Simulation summary

Co7W (Fm-3m) by DFT (r2SCAN) → elastic constant (C11) 285 GPa, elastic constant (C12) 213 GPa, elastic constant (C44) 158 GPa
AuRuLa2C (P4/mmm) by DFT (r2SCAN) → elastic constant (C11) 171 GPa, elastic constant (C12) 50.1 GPa, elastic constant (C13) 43.8 GPa, elastic constant (C33) 343 GPa, elastic constant (C44) 16.1 GPa, elastic constant (C66) 28.7 GPa
Ga5PtV6 (Immm) by DFT (r2SCAN) → elastic constant (C44) 104 GPa, elastic constant (C55) 113 GPa, elastic constant (C66) 126 GPa
CaGeO3 (P-1) by DFT (r2SCAN) → elastic constant (C44) 24.8 GPa, elastic constant (C55) 37.9 GPa, elastic constant (C66) 38.0 GPa, elastic constant (C14) -2.6 GPa, elastic constant (C15) 2.1 GPa, elastic constant (C16) -10.8 GPa